DFT results

tetragonal Sr₂MnO₂Cl₂ (No. 139), [001] axis strained uniaxially by +1.6% by MS1 => electronic density of states near the Fermi level (within about 0.2 eV) 0.131 states/eV per atom, DOS spin polarization near EF -78.84 %, highest spin magnetic moment among all atomic sites 4.473 Bohr magnetons
BaScAgS2Se (Cmcm) by rMS-RPBEl => atomic volume 24.6 Å³ per atom
tetragonal Pt₂Si (No. 139), +1.2% (100) biaxial strain by DFT-PBEsol => electronic density of states near the Fermi level (within about 0.2 eV) 0.245 states/eV per atom, Fermi velocity averaged over the Fermi surface 10.79 10⁵ m/s, strain energy Es 3.341 meV atom⁻¹, avg. in-plane stress (+ = tension) 2.781 GPa
tetragonal La₃Ga (No. 139) by DFT-r2SCAN => ρ0 × λ (∥ c) 11.06 10⁻¹⁶ Ω m²
orthorhombic BeCdPo₂ (No. 31) by DFT-r2SCAN (remark: without LO-TO splitting) => highest phonon wavenumber at q = 0 (without LO–TO splitting) 434 cm^-1
Hf3TaCN3 (Pmmm) by r2SCAN+SOC => electronic density of states near the Fermi level (within about 0.2 eV) 0.299 states/eV per atom
tetragonal BeZnS₂ (No. 122) by DD-r2SCANH => computed smallest direct gap 4.619 eV
NbVAu2Al2 (C2/m) by DFT-HSE06 => magnetization M 0.34 μB per atom
ZnCd2HgS3Se (Pm) by MACE-MPA-0 (machine-learned potential) => atomic volume 25.8 Å³ per atom
monoclinic K₃NaN₄Br₂ (No. 8), at the lattice parameters of K₃NaN₄Cl₂ by DFT-HSE06 => computed Eg 0.00 eV
rhombohedral Nb₂GeSn (No. 166), at the lattice parameters of Pb₂GeSn by DFT-PBEsol => avg. NN distance rNN 2.558 Å, mean distance between the niobium site and the 4 closest atoms 2.674 Å
tetragonal MoCr₈ (No. 139) by PET-OMat-S (machine-learned potential) => elastic stiffness c44 93.00 GPa, Poisson's ratio (Voigt–Reuss–Hill average) 0.270, longitudinal acoustic velocity (polycrystalline average) 6.765 km s⁻¹, transverse acoustic velocity vT in polycrystalline form 3.799 km s⁻¹, Debye temperature from elastic constants 548.4 K
orthorhombic Ga₂Al₃N₅ (No. 44) by DFT-r2SCAN => atomic volume 10.8 Å³ per atom
tetragonal MnGa₂ (No. 123) by DFT-PBEsol => electronic density of states near the Fermi level (within about 0.2 eV) 0.469 states/eV per atom, Fermi velocity averaged over the Fermi surface 3.891 10⁵ m/s, DOS spin polarization near EF -5.08 %, highest spin magnetic moment among all atomic sites 1.430 Bohr magnetons
trigonal SrBi₂O₆ (No. 162), +4.5% (101̄0) biaxial strain, out-of-plane dimension fixed by PET-MAD-S 1.6 (machine-learned potential) => strain energy Es 32.95 meV atom⁻¹, avg. in-plane stress (+ = tension) 6.318 GPa
cubic Cu₃AsSe₄ (No. 215) by DFT-HSE06 => electronic density of states near the Fermi level (within about 0.2 eV) 0.151 states/eV per atom, VRH shear modulus G 25.71 GPa, VRH-averaged elastic modulus E 68.05 GPa, elastic stiffness c11 85.57 GPa, elastic stiffness c12 53.71 GPa, elastic stiffness c44 35.43 GPa; vs expt.: Cu3AsSe4 (I-42m): shear modulus = 25.2 GPa (298 K, ultrasound), Young's modulus = 70 GPa (298 K)
Hf3TaN4 (Pmm2), +2.25% uniaxial strain along [100], other dimensions held by DFT-PBEsol => λe-ph 0.438, mean free path of electrons at 300 K 6.648 nm
rhombohedral Ta₂W₃Ni (No. 166) by DFT-r2SCAN => electronic density of states near the Fermi level (within about 0.2 eV) 1.220 states/eV per atom, ħω_p (directional average) 3.805 eV, bare in-plane plasma frequency ωp,ab 4.036 eV, c-axis Drude plasma frequency 3.295 eV, product of resistivity and electron mean free path, averaged over directions 9.384 10⁻¹⁶ Ω m², product of resistivity and electron mean free path in the ab plane 8.700 10⁻¹⁶ Ω m²
tetragonal MgY₂ (No. 123) by DFT-HSE06 (remark: doubtful: it includes the strain energy of another functional's geometry) => formation energy from the elements -0.08 eV/atom
monoclinic Pb₂HgSeS₂ (No. 15) by DFT-HSE06 (remark: doubtful) => electron effective mass m* 0.25 m0
Hg3Sb2AsP3 (Cm) by rVV10 (remark: doubtful) => c-axis lattice parameter 7.573 Å
monoclinic TiTaAl₆ (No. 12) by DFT-PBEsol => formation energy from the elements -0.37 eV/atom
TaWSe3Te (P3m1), +1.5% shear strain between [0001] and [1-100] by HISS => electronic density of states near the Fermi level (within about 0.2 eV) 0.377 states/eV per atom
tetragonal YTeI (No. 129) by DFT-PBEsol => electron effective mass m* 0.43 m0